First-principles data

Q: What does RPBE give for L12 Pt3Zn (Pm-3m) (pH: 0)?
A: The RPBE hydrogen adsorption potential is 0.18 V, the electrosorption valency of H (RPBE) is 1, the U_ads(OH, RPBE) is 0.93 V and the electrosorption valency of OH (RPBE) is -1.

Q: What does RPBE give for Au2Al2Sn (P63/mmc) (pH: 0)?
A: The RPBE hydrogen adsorption potential is -0.54 V, the electrosorption valency of H (RPBE) is 1, the U_ads(OH, RPBE) is 0.41 V and the electrosorption valency of OH (RPBE) is -0.90.